{"formula": "interstitial O near the SiO2/Si0.75Ge0.25(001) interface, with Si0.75Ge0.25 strained to match Si", "case": "Si0.75Ge0.25, 0.1 Å from interface 1, bonding to Si: 2 at charge 0, 2 at charge -2", "xc": "HSE06", "remark": "one site in one model; one charge is only metastable; its rebonding leaves an atom further out short of a bond; this method missed its lab check", "trap energy E_T − E_V for the 0/-1 transition, with respect to the Si0.75Ge0.25 valence band [eV]": 3.47, "energy from the 0/-1 defect transition level up to the Si0.75Ge0.25 CBM [eV]": -2.56, "Fermi level above the amorphous SiO2 VBM at which charge states 0 and -1 have equal formation energy [eV]": 7.22, "E_C − E_t (0/-1, a-SiO2) [eV]": 0.25, "trap energy E_T − E_V for the 0/-2 transition, with respect to the Si0.75Ge0.25 valence band [eV]": 2.13, "energy from the 0/-2 defect transition level up to the Si0.75Ge0.25 CBM [eV]": -1.21}